Calculated properties

When GaAlSi2As2 in P3m1 is calculated with DFT-r2SCAN, the V/N is 22 Å³ per atom.
We ran DFT-r2SCAN on CaAl2Si2As2 in R-3m and found that its shear modulus of elasticity is 51 GPa and its Young's modulus of elasticity is 124 GPa.
We ran r2SCAN+rVV10 on Li2Ca11Si4S14 in P-3m1 and found that its bulk modulus B0 is 62 GPa.
When Mg3WO5 in C2/m is calculated with r2SCAN+U, the E_f is -2.6 eV per atom.
When Cu2SnS2Cl2 in R-3m is calculated with DFT-r2SCAN, the density ρ is 4.25 g/cm^3, the decomposition energy (negative if stable) is 70 meV per atom, the crystal binding energy relative to isolated atoms is 3.38 eV per atom and the D(EF) is 0.30 per eV per atom.
We ran r2SCAN+rVV10 on SnAs2 in Pbam (temperature: 300) and found that its r2SCAN BTE lattice thermal conductivity along c at 300 K is 16.68 W/m·K.
We ran r2SCAN+rVV10 on ordered TaSb0.5As0.5 in P-6m2 and found that its bulk modulus B0 is 166 GPa.
We ran r2SCAN+rVV10 on ordered Hg0.5Cd0.5Se in P-4m2 (temperature: 300) and found that its largest eigenvalue of κ_lat (r2SCAN, phonon BTE, T = 300 K) is 0.76 W/m·K, its r2SCAN-BTE orientationally averaged lattice thermal conductivity at 300 K in the isotopically pure limit is 0.69 W/m·K, its four-phonon contribution to the total scattering rate of heat-carrying phonons at 300 K (dispersion-corrected r2SCAN) is 49 %, its phonon MFP at 50% of cumulative κL at 300 K from the Boltzmann transport equation with r2SCAN is 4.6 nm, its κph,a (300 K, r2SCAN BTE) is 0.76 W/m·K and its κL along b at 300 K (r2SCAN, phonon BTE) is 0.76 W/m·K.
When KNaAu2O4 in C2/m is calculated with DFT-r2SCAN, the density ρ is 7.26 g/cm^3, the decomposition energy (negative if stable) is 22 meV per atom and the crystal binding energy relative to isolated atoms is 3.38 eV per atom.
When La2LuYTi4O10S4 in Amm2 is calculated with DFT-r2SCAN, the E_f is -3.2 eV per atom.
When SnGeSi4 in R-3m (temperature: 300) is calculated with Boltzmann equation in the hybrid HSE06, the average frequency-normalised phonon broadening at 300 K at the HSE06 level is 0.3 % and the relative weight of the Wigner coherence term in κ_lat at 300 K (BTE with the HSE06 hybrid functional) is 0.53 %.
When the (100) surface of Ba4PdAs2 in Cc is calculated with r2SCAN+rVV10 (remark: may be polar), the surface energy is 0.7 J m⁻².
When MgNi in Pm-3m is calculated with DFT-r2SCAN, the fraction of the positive contribution to thermal expansion canceled by modes with negative Grüneisen parameters at 300 K (r2SCAN) is 0.00 %, the mean linear thermal expansion coefficient at 300 K within the full quasi-harmonic approximation (r2SCAN) is 16.2 ppm/°C and the high-temperature αV·BT (r2SCAN estimate) is 4.54 MPa/K.
We ran r2SCAN+rVV10 on HgTe5 in P3_221 and found that its E_f is 0.0 eV per atom.
We ran AMSET without the carriers' screening of phonons (r2SCAN's bands fitted to HSE06's, with spin-orbit coupling) on Sr2BiI in Fd-3m (temperature: 900, bands: hse06, carriers: electrons, doping: 19) and found that its Seebeck coefficient calculated with AMSET at 900 K and an electron concentration of 10¹⁹ cm⁻³ is -392 μV/K, its AMSET power factor at 900 K and optimal electron doping is 12.1 μW/(cm K²), its peak n-type thermoelectric power factor S²σ at 900 K along the most favorable axis, from AMSET is 12.1 μW/(cm K²), its AMSET n-type PF_best/PF_worst at 900 K and the optimal doping for the best axis is 1.0 and its peak n-type ZT at 900 K with an assumed lattice thermal conductivity is 0.58.
We ran HSE06 with spin-orbit coupling where it matters, averaged at 300 K, over all directions on Hg3V2O6 in P-1 (carriers: holes) and found that its average effective mass of holes with the HSE06 hybrid functional is 0.79 m_e.
We ran DFT-HSE06 on MgZnSc3SbS8 in R3m and found that its V/N is 22 Å³ per atom.
We ran DFT-PBEsol on Y2CrN3 in Immm and found that its E_f is -1.4 eV per atom.
We ran DFT-r2SCAN on Sm5TaMoO12 in C2 (remark: 4f moments left out) and found that its magnetization M is 0.0 μ_B/atom.
As measured, HfTiO4 (Pbcn) has a density of 7.21 g/cm³. We ran DFT-r2SCAN on HfTiO4 in Pca21 and found that its density ρ is 7.42 g/cm^3 and its crystal binding energy relative to isolated atoms is 7.29 eV per atom.
We ran DFT-r2SCAN on LiNO3 in R-3c and found that its V/N is 9 Å³ per atom.
We ran r2SCAN+U+rVV10, with HSE06's ε∞ on Ba2CuF6 in Cmce and found that its low-frequency dielectric constant is 10.
We ran r2SCAN+rVV10 on Ge2SbTe2 in R3m and found that its E_f is 0.0 eV per atom.
When Na2As in P-62m is calculated with DFT-r2SCAN, the lowest plasma energy Ep over electric-field directions is 0.45 eV, the intermediate principal plasma energy normalized to the largest is 0.06, the planar-surface αs is 57 %, the visible light transmittance of a film 10 nm thick is 86 %, the localized surface plasmon resonance quality factor −ε1/ε2 at 555 nm is 0.00 and the reflectance at 555 nm is 47 %.
We ran a symmetry test for polarity (on r2SCAN's structure) on tausonite (SrTiO3) and found that its intrinsic ferroelectric switching field Esw is 0 MV/cm.
When the (221) surface of V2FeB2 in P4/mbm is calculated with DFT-r2SCAN, the surface energy is 3.7 J m⁻².
We ran r2SCAN+rVV10 on AgP3Se6 in C2 and found that its shear modulus of elasticity is 12 GPa and its Young's modulus of elasticity is 30 GPa.
We ran DFT-r2SCAN on Sc2Zr6TiC9 in P-31m and found that its calculated band gap is 0.0 eV.
We ran DFT-r2SCAN on MgTaN2 in R-3m and found that its lowest plasma energy Ep over electric-field directions is 2.85 eV, its intermediate principal plasma energy normalized to the largest is 1, its planar-surface αs is 46 %, its visible light transmittance of a film 200 nm thick is 36 %, its localized surface plasmon resonance quality factor −ε1/ε2 at 555 nm is 0.00 and its reflectance at 555 nm is 17 %.
We ran DFT-r2SCAN on Na2Li2Zn15 in R-3m and found that its V/N is 16 Å³ per atom.
We ran Boltzmann equation in r2SCAN on ZnAl2SiAs4 in I-42m (temperature: 300, grain: 20) and found that its lattice thermal conductivity (κxx + κyy + κzz)/3 at 300 K (r2SCAN, BTE) is 30.66 W/m·K, its smallest principal value of the lattice thermal conductivity tensor at 300 K from the Boltzmann transport equation with r²SCAN is 30.63 W/m·K, its κL anisotropy (max/min) at 300 K from the r²SCAN phonon BTE is 1.00, its average phonon broadening relative to mode frequency at 300 K from the BTE with the r2SCAN functional is 0.41 %, its proportion of κL due to wave-like phonon tunnelling at 300 K (Boltzmann equation, r2SCAN) is 0.31 % and its mean phonon thermal conductivity κph at 300 K and 20 nm grain size calculated with the r2SCAN functional is 4.1 W/m·K.
When Cs2TlGe3F9 in P1 is calculated with PBE0, the PBE0 band gap is 5.84 eV.